Within r²SCAN+D4, a (0001) slab of 1T-palladium ditelluride is found to have a work function Φ of 4.84 eV.

PdCd₄ in I4/m was studied in r²SCAN+rVV10, where its average volume per atom equals 18.6 Å3/atom.

Within HSE06, CdZn₂F₆ in Pbcn is found to have a theoretical electronic band gap of 5.77 eV.

Within r2SCAN, ZnAl₂As₂Te in Cc is found to have a density ρ of 4.45 g/cm3, a ΔE vs. competing phases of 42 meV atom⁻¹ and a cohesion energy of 3.34 eV atom⁻¹.

Within r²SCAN+U+rVV10, MgV₂F₁₂ in R3̄ is found to have a bulk modulus of 23 GPa.

Within r2SCAN, NaSc2Ti6Mo2N11 in R-3m is found to have an E_form of -1.60 eV atom⁻¹.

Cs₁₆Ag₈Bi₇IBr₄₈ in I4/m was studied in HSEsol, where its density ρ equals 4.97 g/cm3 and its ΔE vs. competing phases equals 10 meV atom⁻¹.

A (100) slab of CsCuWTe₄ in I4̄ was studied in r²SCAN+rVV10, where its IP equals 4.80 eV.